First-principles data

## NiGeO3 in R-3, (0001) surface, 13.6 Å film
DFT (PBEsol) results
ionisation energy: 5.15 eV

## YTiGe in I4/mmm, (100) surface, 8.0 Å film
hybrid DFT (HSE06) results
theoretical energy band gap: 0.00 eV

## Mg2Sc2MnS6 in C2/m
DFT (r2SCAN) results
ΔEf: -1.82 eV atom⁻¹

## In3Bi3Te5Se in Cm
DFT (PBEsol) results
vt (polycrystal): 1.431 km s⁻¹
Debye temperature ΘD from the average sound velocity: 149.5 K

## Hf2SnGeO8 in Cmm2, neutral Sn-on-Ge antisite (Sn_Ge), 48-atom cell, from the pure elements
PET-MAD-S 1.6 (machine-learned potential) results
energy of formation: -0.28 eV

## (11-20) MgBe2P2 surface in P-3m1, 5.4 Å film
HSEsol results
ionisation energy: 5.49 eV

## V4Co5Pd in Cm
DFT (r2SCAN) results
remark: doubtful: it includes the strain energy of another functional's geometry
ΔE_mix vs. Cmcm V2Co3 and Cmcm V2Pd3: 3.537 meV/atom

## Nb6Ta3Mo2Ti in Immm
DFT (r2SCAN) results
volume: 17.5 A^3/atom

## Mo3N2 in R-3c
PET-OMAD-S (machine-learned potential) results
C44: 130.3 GPa
Voigt-Reuss-Hill Poisson ratio ν_VRH: 0.316
aggregate compressional wave velocity VP: 7.071 km s⁻¹
vt (polycrystal): 3.668 km s⁻¹
Debye temperature ΘD from the average sound velocity: 548.7 K

## spinel MgV2O4 in Fd-3m, Hf replacing Mg (Hf_Mg), 1 in 4
MS-B86bl results
remark: not the ground state
average DOS within approximately ±0.4 eV of the Fermi level: 0.252 states/eV per atom
spin polarization around the Fermi energy: 99.37 %
total spin moment ms of the cell: 18 μB
highest spin moment of any atom: 2.163 μB

## Na4Zn2FeCuF12 in Cm
optPBE-vdW results
remark: doubtful: it includes the strain energy of another functional's geometry
ΔE_mix vs. Amm2 Na2ZnFeF6 and Amm2 Na2ZnCuF6: -16.94 meV/atom

## Y4CS3 in I4/mmm, N replacing S (N_S) (site 1 of 2), 1 in 12
mBEEF results
remark: doubtful: it includes the strain energy of another functional's geometry
substitution energy E_sub: 1.39 eV